Computed values

C migration along the NH–Si⁴⁺–O path (NH replacing O) at the Si(001)/SiO₂ interface (model A, around site 28, Si–O–Si angles of 148° and 148°) / HSE06 / energy after the jump minus energy before 0.945 eV / migration energy 2.77 eV
Si hopping along C(for Si⁰)-C(for Si¹⁺)-O at a Si(110)/SiO2 interface, model A (entry 46: Si-Si 2.36 Å, Si-O-Si 146°) at -2.0% strain / PET-MAD (a learned potential) / energy after the jump minus energy before -0.351 eV / migration energy 0.926 eV
beryllium diffusion via the O–Si⁴⁺–O path around site 8 (∠Si–O–Si = 134° and 144°) in model B of the +5.0%-strained Si(001)/SiO₂ interface / PET-MAD (a learned potential) / energy after the jump minus energy before 0.889 eV / migration energy 1.57 eV
S hopping along Si¹⁺-Si¹⁺-O at a Si(110)/SiO2 interface, model D (entry 17: Si-Si 2.40 Å, Si-O-Si 128°) at +4.0% strain / HSE06 / energy after the jump minus energy before 2.35 eV / migration energy 3.75 eV
O hopping along NH(for O)-Si⁴⁺-CH2(for O) at a thick Si(001)/SiO2 interface, model D (around 16: Si-O-Si 131° and 139°) / HSE06 / energy after the jump minus energy before -2.30 eV / migration energy 1.26 eV
Zn migration along Si⁴⁺-O-Si⁴⁺ in amorphous SiO₂ (model B, across site 33, Si-O-Si angle 140°) under +6.0% strain / r2SCAN (CP2K, relaxed) / energy after the jump minus energy before 0.0519 eV / migration energy 2.96 eV
boron diffusion via Si⁰-Si³⁺-O in the rough Si(001)/SiO₂ interface model (entry 61, d(Si-Si) = 2.32 Å, ∠Si-O-Si = 171°) / HSE06 (VASP, on relaxed structures, arrangements: 3, mesh: 4, test path: True) / energy after the jump minus energy before -0.119 eV / migration energy 0.936 eV
model B interface between Si(001) and SiO₂ with substitutional germanium on a Si⁴⁺ site and arsenic moving along the Si³⁺–O–Ge linkage (across site 10, 138° Si–O–Si angle) / PET-MAD (a learned potential) / energy after the jump minus energy before -1.21 eV / migration energy 0.505 eV
around-type hop 2 of one O atom along O–Si⁴⁺–SiH₂ at the Si(110)–SiO₂ boundary (model D, O replaced by SiH₂, 115° and 130° Si–O–Si angles) / PET-MAD (a learned potential) / energy after the jump minus energy before -5.93 eV / migration energy 0.206 eV
Ge migration along the Si⁰–Si²⁺–O path at the Si(001)/SiO₂ interface under +5.0% strain (model A, entry 3, Si–Si distance 2.40 Å, Si–O–Si angle 126°) / PET-MAD (a learned potential) / energy after the jump minus energy before 0.249 eV / migration energy 1.01 eV
single thallium atom migrating along the O–Si⁴⁺–O linkage around site 10 (Si–O–Si angles 134° and 118°) at the model A Si(001)–SiO₂ interface subjected to -2.0% strain / PET-MAD (a learned potential) / energy after the jump minus energy before 3.77 eV / migration energy 3.77 eV
Cu in charge state +1 migrating along O-Si⁴⁺-O in amorphous SiO₂ (model B, around site 63, Si-O-Si angles 130° and 136°) / PET-MAD (a learned potential) / energy after the jump minus energy before -1.82 eV / migration energy 0 eV